| Compound | Symmetry | System | Functional | Remark | Result |
|---|---|---|---|---|---|
| titanium tungsten molybdenum telluride (Ti2WMoTe8) | P-6m2 | neutral Te vacancy (site 1 of 4), 48-atom cell, μi = μi(pure element) | PET-MAD-S 1.6 (machine-learned potential) | doubtful: it includes the strain energy of another functional's geometry | formation energy 1.41 eV |
| MgCu2Zn4 | R-3m | (0001) surface, 18.5 Å film | DFT (r2SCAN) | - | mean distance to the nearest neighbour 2.488 Å; distance between the film's outermost nuclei 17.89 Å; shortest distance between two atoms 2.454 Å |